WMoS2Te2 [R3m], Sb substituting for Mo, 1 in 4 | rVV10 | energy of substitution: 3.50 eV
hafnium platinum silicide (HfPtSi) [Pnma, no. 62], niobium on the hafnium site (NbHf), on 1 of 8 sublattice sites | r2SCAN | energy of substitution: 0.91 eV
Y-Zr-Zn compound YZr2Zn9 [C2/m, no. 12], sodium on the zirconium site (NaZr), on 1 of 6 sublattice sites | PET-OMat-S (machine-learned potential) | energy of substitution: 1.29 eV
NiO [R-3m], Mn substituting for Ni, 1 in 14 | HSE06 (remark: doubtful: it includes the strain energy of another functional's geometry) | energy of substitution: -0.67 eV